Computed values

monoclinic hafnium oxide (space group P21/c, #14), barium on the hafnium site (Ba_Hf), charge -1, spin 1/2, about C1 symmetry, nucleus: O with 1 O at 2.04 Å and 4 Hf at 2.12 to 2.75 Å, with the most spin / PBEsol on HSE06 geometries (remark: this charge is never the stable one) / isotropic ¹⁷O hyperfine coupling a -62.2 MHz / axial ¹⁷O hyperfine coupling b (A∥ = a + 2b) -75.0 MHz / quadrupole coupling eQVzz/h of ¹⁷O -6.21 MHz / net spin on the atom (in its Voronoi cell) 0.469 electrons
α-alumina, pair made of magnesium on the aluminum site and zinc on the aluminum site (Mg_Al–Zn_Al), charge +1, spin 3/2, about C1 symmetry, nucleus: O with 3 Al at 1.84 to 1.96 Å and 1 Zn at 1.93 Å, 6.58 Å from the atom with the most spin / DD-PBE0 on HSE06 geometries / isotropic ¹⁷O hyperfine coupling a -9.87 MHz / axial ¹⁷O hyperfine coupling b (A∥ = a + 2b) -9.84 MHz / quadrupole coupling eQVzz/h of ¹⁷O -4.75 MHz / net spin on the atom (in its Voronoi cell) 0.171 electrons